DFT results

NbMoMn$_{3}$P$_{5}$ in P$\bar{6}$m2 by r2SCAN+rVV10 => calculated density 5.97 g/cm3, E$_{hull}$ (compound itself excluded from the hull) 22 meV/atom, cohesive energy (E$_{coh}$) 4.79 eV atom⁻¹, D(E$_{F}$) 0.50 per eV per atom
NaSrAuHgAs2 in Pmma by r2SCAN+rVV10 => calculated density 7.43 g/cm3, E$_{hull}$ (compound itself excluded from the hull) 27 meV/atom, cohesive energy (E$_{coh}$) 2.96 eV atom⁻¹, D(E$_{F}$) 0.04 per eV per atom
iron indium selenide (FeIn$_{2}$Se$_{4}$) in I$\bar{4}$2m by r2SCAN+rVV10 => calculated density 5.25 g/cm3, cohesive energy (E$_{coh}$) 3.58 eV atom⁻¹
Sr6Ge in P21/m by r²SCAN => calculated density 3.02 g/cm3, cohesive energy (E$_{coh}$) 2.35 eV atom⁻¹, D(E$_{F}$) 0.18 per eV per atom
B$_{2}$SiTiW$_{4}$ in I4/mcm by r²SCAN => calculated density 13.87 g/cm3, E$_{hull}$ (compound itself excluded from the hull) -16 meV/atom, cohesive energy (E$_{coh}$) 7.19 eV atom⁻¹, D(E$_{F}$) 0.34 per eV per atom
CdSb$_{2}$Sn in Pmma by r2SCAN+rVV10 => calculated density 5.70 g/cm3, E$_{hull}$ (compound itself excluded from the hull) 50 meV/atom, cohesive energy (E$_{coh}$) 2.60 eV atom⁻¹, D(E$_{F}$) 0.16 per eV per atom
Cu$_{2}$In$_{2}$MgS$_{5}$ in Cm by r²SCAN => calculated density 4.18 g/cm3, E$_{hull}$ (compound itself excluded from the hull) 23 meV/atom, cohesive energy (E$_{coh}$) 3.73 eV atom⁻¹
Ba$_{3}$IrO$_{5}$ in C2/c by r²SCAN => calculated density 7.47 g/cm3, E$_{hull}$ (compound itself excluded from the hull) 3 meV/atom, cohesive energy (E$_{coh}$) 5.34 eV atom⁻¹